{"compound": "reaction HCl* → Cl* + H* on Si-terminated C54-TiSi2(111) precovered with 7.3 Cl per nm²", "system": "1.36 nm² cell", "method": "rev-vdW-DF2", "remark": "the layer has a lower arrangement that the search missed; the surface itself rearranges; counts from the reactant's rearranged layer; the top may be too high, as its layer is in a higher form than the reactant's; may include a further rebuilding of the surface", "Cl-H distance in the transition state (breaking bond) [Å]": 1.42, "magnitude of the transition state's imaginary frequency (rigid slab) [cm-1]": 109, "net Bader charge on the adsorbate in the transition state [e]": -0.18, "zero-point correction to the forward barrier [eV]": -0.05}
{"compound": "reaction HCl* + O* → OH* + Cl* on Si-terminated Mo5Si3(110)", "method": "rev-vdW-DF2", "Cl-H distance in the transition state (breaking bond) [Å]": 1.52, "H-O distance in the transition state (forming bond) [Å]": 1.27, "magnitude of the transition state's imaginary frequency (rigid slab) [cm-1]": 552, "net Bader charge on the adsorbate in the transition state [e]": -1.39, "zero-point correction to the forward barrier [eV]": -0.03}